With GGA-PBEsol, we obtain for IrAl (space group P3m1) (on the lattice of NiAl) a ρλ along the c-axis of 16.47 10⁻¹⁶ Ω m².